PET-OMAD, anharmonic (SCPH), on a structure that the potential relaxed and DFT didn't run on Ba₂SiSe₂S₂ in P2₁/m, No. 11, temperature: 300 finished: static ω_min in the supercell (SCPH, ML potential, T = 300 K) = 26 1/cm, static ω of the softest cell-doubling phonon (T = 300 K, SCPH, ML potential) = 26 1/cm, degree of anharmonicity at 300 K with zero-point vibrations included (SCPH, ML potential) = 0.22, SCPH phonon free energy at 300 K using a machine learning interatomic potential = -32.0 meV per atom, onset temperature of phonon stability (SCPH, ML potential) = 0.0 K, MLIP-based SCPH anharmonicity σ at T = 300 K excluding zero-point fluctuations = 0.22
PET-OMAD, anharmonic (SCPH), on a structure that the potential relaxed and DFT didn't run on Y₃CuO₆ in P-1, No. 2, temperature: 300 finished: static ω_min in the supercell (SCPH, ML potential, T = 300 K) = 41 1/cm, static ω of the softest cell-doubling phonon (T = 300 K, SCPH, ML potential) = 41 1/cm, static frequency of the lowest-lying zone-centre optic mode, provided it is polar, at 300 K by SCPH with a machine-learning interatomic potential = 103 1/cm, degree of anharmonicity at 300 K with zero-point vibrations included (SCPH, ML potential) = 0.23, SCPH phonon free energy at 300 K using a machine learning interatomic potential = 32.7 meV per atom, onset temperature of phonon stability (SCPH, ML potential) = 0.0 K